a stack of MoS2, WS2 and WS2 (bottom to top) in AbA BcB AbA stacking (bottom-up stacking notation, uppercase anions, strained into a commensurate 1×1 cell) was studied in DFT (LDA) (remark: not checked against measurements), where its vertical distance between the adjacent surface atomic planes of layers 1 and 2, counted from the bottom equals 2.918 angstrom and its vertical distance between the adjacent surface atomic planes of layers 2 and 3, counted from the bottom equals 2.938 angstrom.

a 5-layer stack of MoS2 in AbA BcB CaC BcB CaC stacking (atomic planes listed from the bottom, A/B/C for anions and a/b/c for cations) was studied in r2SCAN+rVV10, where its vertical distance between the adjacent surface atomic planes of layers 1 and 2, counted from the bottom equals 3.101 angstrom, its vertical distance between the adjacent surface atomic planes of layers 2 and 3, counted from the bottom equals 3.093 angstrom, its vertical distance between the adjacent surface atomic planes of layers 3 and 4, counted from the bottom equals 3.093 angstrom and its vertical distance between the adjacent surface atomic planes of layers 4 and 5, counted from the bottom equals 3.103 angstrom.

Within r2SCAN+rVV10, AbA-BcB-CbC-stacked 3-layer WS2 (atomic planes listed from the bottom, A/B/C for anions and a/b/c for cations) is found to have a vertical distance between the adjacent surface atomic planes of layers 1 and 2, counted from the bottom of 3.127 angstrom and a vertical distance between the adjacent surface atomic planes of layers 2 and 3, counted from the bottom of 3.134 angstrom.

WSe2 (4 layers, AbA BcB CaC BcB from bottom to top) (atomic planes listed from the bottom, A/B/C for anions and a/b/c for cations) was studied in DFT (LDA) (remark: not checked against measurements), where its vertical distance between the adjacent surface atomic planes of layers 1 and 2, counted from the bottom equals 3.079 angstrom, its vertical distance between the adjacent surface atomic planes of layers 2 and 3, counted from the bottom equals 3.086 angstrom and its vertical distance between the adjacent surface atomic planes of layers 3 and 4, counted from the bottom equals 3.079 angstrom.

AbA-BcB-CbC-stacked 3-layer MoSe2 (atomic planes listed from the bottom, A/B/C for anions and a/b/c for cations) was studied in DFT (LDA) (remark: not checked against measurements), where its vertical distance between the adjacent surface atomic planes of layers 1 and 2, counted from the bottom equals 3.044 angstrom and its vertical distance between the adjacent surface atomic planes of layers 2 and 3, counted from the bottom equals 3.047 angstrom.

a stack of α-In2Se3-type Ga2Se3 (fourfold side down), α-In2Se3-type Ga2Se3 (fourfold side up) and α-In2Se3-type Ga2Se3 (fourfold side down) (bottom to top) in AbBcA BaCcB CaAbC stacking (atomic planes listed from the bottom, A/B/C for anions and a/b/c for cations) was studied in optB86b-vdW (remark: not checked against measurements), where its vertical distance between the adjacent surface atomic planes of layers 1 and 2, counted from the bottom equals 3.095 angstrom and its vertical distance between the adjacent surface atomic planes of layers 2 and 3, counted from the bottom equals 3.211 angstrom.

a stack of α-In2Se3 (fourfold side down), α-In2Se3 (fourfold side up) and α-In2Se3 (fourfold side down) (bottom to top) in AbBcA CaBbC AbBcA stacking (sites lettered from the bottom, anions in capitals) was studied in r2SCAN+rVV10 (remark: not checked against measurements), where its vertical distance between the adjacent surface atomic planes of layers 1 and 2, counted from the bottom equals 3.122 angstrom and its vertical distance between the adjacent surface atomic planes of layers 2 and 3, counted from the bottom equals 3.089 angstrom.

Within DFT (LDA), a 5-layer stack of BN in Ab Bc Ab Ba Ab stacking (atomic planes listed from the bottom, A/B/C for anions and a/b/c for cations) (remark: not checked against measurements) is found to have a vertical distance between the adjacent surface atomic planes of layers 1 and 2, counted from the bottom of 3.226 angstrom, a vertical distance between the adjacent surface atomic planes of layers 2 and 3, counted from the bottom of 3.227 angstrom, a vertical distance between the adjacent surface atomic planes of layers 3 and 4, counted from the bottom of 3.247 angstrom and a vertical distance between the adjacent surface atomic planes of layers 4 and 5, counted from the bottom of 3.247 angstrom.